DFT results

crystal & space group & case & functional & remark & result \\
\hline
PbPtSe$_4$ & - & 2D sheet, keeping the SnPtSe$_4$ lattice & HSE06 hybrid DFT & - & computed lowest direct band-gap energy E$_{dir}$ 0.862 eV \\
WGeO$_4$ & Pnna & - & r2SCAN+rVV10 & - & cell volume per atom 13 A^3/atom \\
V$_6$GaSi & Pm-3 & -4.5% biaxial strain parallel to (001) & LAK & - & cell volume per atom 13 A^3/atom \\
WBiBr & P-6m2 & - & SevenNet-0 (machine-learned potential) & doubtful: it includes the strain energy of another functional's geometry & enthalpy of formation 0.4 eV per atom \\
PtNiGeSi & Pm & - & GGA-PBE & - & cell volume per atom 15 A^3/atom \\
CSnO4 & P21 & - & r2SCAN meta-GGA & - & average electron effective mass 0.49 m_e \\
Cu2In2SeS3 & C2 & - & r2SCAN+D3(BJ)-ATM & - & enthalpy of formation -0.7 eV per atom \\
ordered AlP$_{0.5}$As$_{0.5}$ & Pmn2$_1$ & - & GGA-PBEsol & - & enthalpy of formation -0.5 eV per atom \\
ordered In$_{0.5}$Ga$_{0.5}$As$_{0.75}$Sb$_{0.25}$ & Pm & - & PET-MAD-S 1.6 (machine-learned potential) & - & Debye temperature (elastic) 253.7 K \\
ordered Cd$_{0.5}$Hg$_{0.5}$Te & R3m & - & r2SCAN meta-GGA & - & cell volume per atom 35 A^3/atom \\
ε-TiH$_2$ & - & -1.6% biaxial strain parallel to (001) & vdW-DF2 & without LO-TO splitting & top zone-centre optical mode 1284 cm⁻¹ \\
MoSSe & - & sheet & CHGNet 0.3.0 (machine-learned potential) & - & lowest q = 0 optical phonon frequency ν$_{opt}$ (minus sign if imaginary) 149.0 cm⁻¹ \\
K2NaNb3O9 & P3m1 & - & GGA-PBEsol & - & enthalpy of formation -2.7 eV per atom \\
ordered Ta$_{0.5}$Nb$_{0.5}$Co$_3$ & Fm-3m & - & GGA-PBEsol & doubtful: the average over energy may be far from the value at the Fermi level itself, and can even change the other way & mean density of states in a window of roughly ±0.2 eV centred on E$_F$ 0.926 states/eV per atom \\
ordered Sn$_{0.25}$Si$_{0.75}$ & R3 & - & GFN1-xTB (tight binding) & - & cell volume per atom 24 A^3/atom \\
CdGeNBi & P3m1 & - & PET-OMat-S (machine-learned potential) & - & single-crystal elastic constant C44 4.14 GPa; Hill-averaged Poisson ratio 0.384 \\